Computed values

HSE06 on r2SCAN geometries predicts that an O atom (bonded to 1 In, 1 Ga and 1 Zn; to 2 In, 1 Ga and 1 Zn without the defect; 2.92 Å from the defect) at an O vacancy holding one H (charge +1; as H on metal; the missing O was bonded to 3 In; nearest metals In at 1.9 Å, In at 2.1 Å, In at 2.1 Å, Zn at 3.2 Å and Zn at 3.4 Å) in a-InGaZnO$_4$ at a low density of 4.75 g/cm³ (remark: such values missed their lab check; a learned potential made the glass) has an oxygen-17 quadrupolar coupling C_Q of 4.48 MHz.